Within DD-PBE0 on HSE06 geometries, Hf on Al's site next to Y on Al's site in alpha-Al2O3 [R-3c] (charge 0, spin 1/2, about C3 symmetry) is found to have a total spin population on the Al atoms of 0.02 electrons, a total spin population on the Hf atoms of 0.54 electrons, a total spin population on the O atoms of 0.29 electrons and a total spin population on the Y atoms of 0.15 electrons.
The complex formed by Mg at the Al position and Zn at the Al position in aluminum nitride (-1 charge state, S = 1/2, symmetry close to Cs) was studied in r2SCAN on HSE06 geometries, where its total spin population on the Al atoms equals 0.00 electrons, its total spin population on the Mg atoms equals 0.01 electrons, its total spin population on the N atoms equals 0.93 electrons and its total spin population on the Zn atoms equals 0.06 electrons.
Within r2SCAN on HSE06 geometries, the complex formed by Al at the Zr position and Ga at the Zr position in monoclinic zirconia [P2₁/c] (q = -1, S = 1/2, approximately C1 symmetry) (remark: this charge is never the stable one) is found to have a total spin population on the Al atoms of -0.01 electrons, a total spin population on the Ga atoms of 0.00 electrons, a total spin population on the O atoms of 1.03 electrons and a total spin population on the Zr atoms of -0.01 electrons.
Al on Hf's site next to Ta on Hf's site in HfZrO4 [Pc] (polar orthorhombic phase, Hf and Zr in alternate (001) planes, charge +1, spin 1/2, about C1 symmetry) was studied in DD-PBE0 on HSE06 geometries, where its total spin population on the Al atoms equals -0.01 electrons, its total spin population on the Hf atoms equals -0.01 electrons, its total spin population on the O atoms equals 1.03 electrons, its total spin population on the Ta atoms equals 0.00 electrons and its total spin population on the Zr atoms equals -0.01 electrons.